{"compound": "Ca2FeO3", "space_group": "Immm", "method": "r2SCAN+SOC", "computed band gap [eV]": 0.0}
{"compound": "Cu2MnTiS2Se2", "space_group": "Fmm2", "method": "r2SCAN+rVV10", "remark": "not the ground state; doubtful", "reciprocal of the direction-averaged inverse hole effective mass [mₑ]": 0.585}
{"compound": "KLiBe2Bi2", "space_group": "P-3m1", "method": "DFT (LDA)", "remark": "doubtful: it includes the strain energy of another functional's geometry", "ΔEf [eV atom⁻¹]": -0.1}
{"compound": "Ru2Cu", "space_group": "P-6m2", "system": "fixed Ru2Rh cell", "method": "PBEsol+SOC", "magnetic moment per atom [Bohr magnetons per atom]": 0.1}
{"compound": "V2WTa2", "space_group": "R-3m", "method": "DFT-r2SCAN", "resistivity ρ at 300 K [uOhm cm]": 20}
{"compound": "Hg2AuCu", "space_group": "P4/mmm", "method": "DFT-PBEsol", "remark": "doubtful: the cell and its end members may not have kept one structure", "energy of mixing ΔE_mix (reference states: Au3Cu and Hg3Cu, both in space group Pm-3m) [meV per atom]": -10.08}
{"compound": "GaAl3AsSb3", "space_group": "R3m", "system": "-1.5% uniaxial strain along [1-100]", "method": "DFT-r2SCAN", "cell parameter a [angstrom]": 4.232, "c lattice constant [angstrom]": 41.99, "density ρ [g/cm³]": 4.476, "avg. NN distance rNN [angstrom]": 2.575, "distance from gallium to the closest atom in its first coordination shell [angstrom]": 2.617, "longest Ga–neighbour distance in the first coordination sphere [angstrom]": 2.645}
{"compound": "RhPd5", "space_group": "P4/mmm", "system": "-1% biaxial strain parallel to (100)", "method": "TM", "volume [Å³ per atom]": 14}